DFT results

Q: What does r²SCAN give for Ba4BiAs3O10 (P1)?
A: The volume is 17.8 Å³/atom.

Task: estimate the PET-MAD-S 1.6 (machine-learned potential) result for pyrite-type GeN<sub>2</sub> (#205).
Answer: mean lattice thermal conductivity at 300 K 56.99 W/(m K) and mean lattice thermal conductivity at 300 K with a single isotope of each element 63.84 W/(m K)

Q: What does HSE06 give for tetragonal BeTe (beryllium telluride) (#136) (uniaxial strain ∥ [110]: -2%)?
A: The computed smallest direct gap is 2.708 eV.
Experimentally, unstrained BeTe (F-43m) has a smallest direct gap of 4.1 eV (298 K).

Q: What does HSE06 give for monoclinic ZnCu<sub>2</sub>SiO<sub>4</sub> (#12)?
A: The volume is 10.4 Å³/atom.

Q: What does HSE06 give for Zn7Se2Te5 (C2/m)?
A: The density of states within about 0.4 eV of the Fermi level is 0.118 states/eV per atom.

Q: What does r²SCAN give for Pb2CaSbBr2Cl (P4/mmm)?
A: The density is 5.355 g/cm³, the mean distance to the nearest neighbour is 3.078 Å, the lattice constant a is 6.155 Å, the lattice constant c is 6.314 Å and the mean distance from the Pb site to its 6 nearest neighbours is 3.104 Å.

Task: estimate the PBEsol result for tetragonal NiMoTi (#107).
Answer: resistivity times mean free path, ρλ (mean over directions) 11.02 10⁻¹⁶ Ω m², resistivity times mean free path, ρλ (in the basal plane) 9.528 10⁻¹⁶ Ω m², resistivity times mean free path, ρλ (along c) 16.06 10⁻¹⁶ Ω m², Poisson's ratio (Hill average) 0.406, longitudinal speed of sound in a polycrystal 5.631 km/s and transverse speed of sound in a polycrystal 2.245 km/s

Q: What does PET-OMat-S (machine-learned potential) give for hexagonal CuNiLaSi (#186)?
A: The formation energy is -0.52 eV/atom.

Q: What does HSE06 give for orthorhombic Pt<sub>3</sub>W (#47)?
A: The density of states within about 0.2 eV of the Fermi level is 0.494 states/eV per atom and the mean Fermi velocity is 7.071 10⁵ m/s.

Task: estimate the PBEsol0 result for rhombohedral ordered Mg<sub>0.2</sub>Cd<sub>0.8</sub>S<sub>0.2</sub>Se<sub>0.8</sub> (#160) (keeping the MgZn<sub>4</sub>SSe<sub>4</sub> lattice).
Answer: computed smallest direct gap 2.777 eV

Task: estimate the HISS result for tetragonal NiVTi<sub>2</sub> (#123).
Answer: density of states within about 0.2 eV of the Fermi level 0.775 states/eV per atom and mean Fermi velocity 4.341 10⁵ m/s

Task: estimate the PBEsol+DMFT result for monoclinic WVSb<sub>4</sub> (#8).
Answer: largest lasting moment of a d shell in the paramagnet 0.507 μB, largest instantaneous moment of a d shell 1.998 μB and mass enhancement of the quasiparticles 1.314

Task: estimate the mBEEF result for tetragonal ZrYTe (#129).
Answer: computed band gap 0.00 eV

Q: What does PET-MAD-S 1.6 (machine-learned potential) give for trigonal Al<sub>3</sub>Cu<sub>2</sub>Rh (#164)?
A: The formation energy is -0.56 eV/atom.

Task: estimate the PBEsol+D3(BJ) result for tetragonal SnZnNa<sub>2</sub>S<sub>4</sub> (#121).
Answer: lowest optical phonon at the zone centre (negative if imaginary) 54.73 cm⁻¹

Task: estimate the PET-OMat-S (machine-learned potential) result for trigonal ordered W<sub>1.5</sub>Mo<sub>0.5</sub>CSi (#156).
Answer: elastic constant C44 146.3 GPa, Poisson's ratio (Hill average) 0.317, longitudinal speed of sound in a polycrystal 5.576 km/s, transverse speed of sound in a polycrystal 2.888 km/s and elastic Debye temperature 410.1 K